Simulation summary

| Compound | Space group | Case | Theory | Energy of formation [eV] |
|---|---|---|---|---|
| HfNbC | Pmn21 | neutral C vacancy, C-rich | r²SCAN | 2.66 |
| TiVN₂ | P4/mmm, tetragonal | neutral nitrogen vacancy, μ_N at the N-rich limit | r²SCAN | 2.40 |
| ZrCoSn | P-62m | neutral Zr vacancy, Zr-rich | r²SCAN | 3.26 |
| Mg₂HgSe₃ | Cc, monoclinic | neutral magnesium vacancy, μ_Mg at the Mg-rich limit | r²SCAN+rVV10 | 4.88 |
| cubic zirconium tungstate | P2₁3, cubic | neutral oxygen vacancy, μ_O at the O-rich limit | HSE06 | 4.77 |
| BaCaSn | Pnma, orthorhombic | neutral calcium vacancy, μ_Ca at the Ca-rich limit | r²SCAN+rVV10 | 2.54 |
| stannite Cu₂ZnSiTe₄ | I4̄2m, tetragonal | neutral copper vacancy, μ_Cu at the Cu-rich limit | r²SCAN+rVV10 | 0.03 |
| BaMnB₂O₅ | P2₁/c, monoclinic | neutral oxygen vacancy, μ_O at the O-rich limit | r²SCAN | 5.78 |
| SnV₂O₇ | Pa3̄, cubic | neutral oxygen vacancy, μ_O at the O-rich limit | r²SCAN | 4.22 |
| Ba₇CaMn₄Fe₄O₂₄ | R3m, rhombohedral | neutral oxygen vacancy, μ_O at the O-rich limit | r²SCAN | 0.50 |
| HgGa₂Se₂ | R3̄m, rhombohedral | neutral selenium vacancy, μ_Se at the Se-rich limit | r²SCAN+D4 | 3.12 |
| Zn3SeS2 | P3m1 | neutral Zn vacancy, Zn-rich | r²SCAN+rVV10 | 3.60 |
| NaHf₃N₄ | C2/m, monoclinic | neutral nitrogen vacancy, μ_N at the N-rich limit | r²SCAN | 4.23 |
| Na₂Zn₂Se₃ | C2/c, monoclinic | neutral selenium vacancy, μ_Se at the Se-rich limit | r²SCAN+rVV10 | 3.17 |
| BiGaO₃ | Pcca, orthorhombic | neutral gallium vacancy, μ_Ga at the Ga-rich limit | r²SCAN | 7.72 |
| MgHg2Se2S | Cmc21 | neutral S vacancy, S-rich | HSE06 | 2.41 |
| Mg₂Ag₅Al | Pbam, orthorhombic | neutral magnesium vacancy, μ_Mg at the Mg-rich limit | r²SCAN | 1.26 |
| rock salt titanium monocarbide | Fm3̄m, cubic | neutral carbon vacancy, μ_C at the C-rich limit | r²SCAN | 0.71 |
| MnCoGe | Pnma | neutral Co vacancy, Co-rich | r²SCAN | 0.89 |
| LuWO₄ | P2/c, monoclinic | neutral oxygen vacancy, μ_O at the O-rich limit | r²SCANh | 5.17 |
| SrCu₂GeS₄ | P3₂21, trigonal | neutral sulfur vacancy, μ_S at the S-rich limit | r²SCAN | 2.14 |
| Ni₃O₄ | Cmmm, orthorhombic | neutral nickel vacancy, μ_Ni at the Ni-rich limit | r²SCAN+U | 4.52 |
| Mo3N2 | C2/m | neutral N vacancy, N-rich | r²SCAN | 1.11 |
| YHf₂N₃ | C2/m, monoclinic | neutral nitrogen vacancy, μ_N at the N-rich limit | r²SCAN | 4.07 |